Calculated properties

PBEsol+D3(BJ) predicts that chalcopyrite MgGeAs2 (at 1.5 GPa) (remark: without LO-TO splitting) has a top optical phonon of 323 cm-1. DFT (r2SCAN) predicts that monoclinic Ba2CuNiO4 in C2/m, No. 12 (-3% biaxial strain in the (001) plane) has a computed band gap of 1.0 eV. hybrid DFT (HSE06) gives rhombohedral CdMoF6 in R-3, No. 148 (on the lattice of ZnMoF6) a largest spin moment on one atom of 1.278 μB. DFT (PBEsol) gives AuGa5Te8 in P-42m (remark: doubtful: the gap is so narrow that the bands may be inverted) a mean electron mass of 0.06 m_e.